Simulation summary

Crystal; Symmetry; System; Functional; Remark; Result
cubic Mn2CoSn; F-43m; +2.4% uniaxial strain parallel to [111]; DFT (PBEsol); doubtful; volume 13.1 Å^3/atom
cubic MnGa12; Im-3; -; DFT (PBEsol); -; lowest optical-branch frequency at the BZ center (negative for an imaginary mode) 82.92 cm-1
tetragonal NaBaAgPbSe4; I-4; -; SevenNet-0 (machine-learned potential); -; lowest optical-branch frequency at the BZ center (negative for an imaginary mode) 42.79 cm-1
monoclinic Rb2KPdCl4F2; C2/m; -; DFT (r2SCAN); -; volume 25.5 Å^3/atom